Computed values

Sc2In2BN5 (Cm, #8) | DFT (PBEsol) | lowest zone-center optical phonon frequency (negative if imaginary): -313.9 cm^-1
SiSn (Cm), +2% biaxial strain in the (001) plane | revTPSS | atomic volume: 21.2 Å³ per atom
Pd3Ni5 (P2/m, #10) | MEAM (force field) | Voigt–Reuss–Hill shear modulus: 70.67 GPa | E_VRH: 188.3 GPa
ordered Mg0.4Zn0.6O (R3m, #160), pressure: 8 GPa | rigid-ion Morse (force field) | atomic volume: 11.3 Å³ per atom
ordered W0.75Mo0.25O3 (P4mm, #99), pressure: 4 GPa | DFT (PBEsol) | atomic volume: 13.6 Å³ per atom
Ni4GeSi3 (Pm), +1.6% biaxial strain in the (001) plane | GFN1-xTB (tight binding) (remark: doubtful: it relaxed to a cell whose proportions differ from the given one's by over 8%) | atomic volume: 14.0 Å³ per atom
ordered WS1.5Se0.5 (Pm, #6) | PBE+D3(BJ) | lattice parameter a: 7.142 angstrom | b lattice parameter: 3.188 angstrom | c lattice constant: 9.659 angstrom | ρ: 8.311 g/cm3 | ⟨d_NN⟩: 2.426 angstrom | β (conventional cell): 99.50 °
ordered Ga0.5Al0.5N (P3m1, #156) | optB88-vdW | atomic volume: 11.3 Å³ per atom